Simulation summary

When MgY2Cd [P4mm] is calculated with DFT-PBEsol (remark: without LO-TO splitting), the maximum zone-center phonon frequency (no LO-TO splitting) is 202 1/cm.